Computed values

According to PBEsol ΔSCF on r2SCAN+rVV10 geometries, a surface O atom (bonded to 3 Hf; 3.2 Å below the adsorbate-free surface's top heavy atom; one of 2 alike) beside intact adsorbed Sn(NMe2)4 on fluorinated monoclinic HfO2(-111), with 18.3 F per nm² (coverage 0.76 per nm²) (remark: its lab check passed, but had no case like this; the surface is metastable, as it has a lower form; a bond of the surface opens) has an O 1s BE (vs. E_vac of the adsorbate-free surface, one-point calibration to experiment) of 537.54 eV and an oxygen 1s core-electron binding energy shift (ΔCEBE) from the same level in the substrate of -0.29 eV.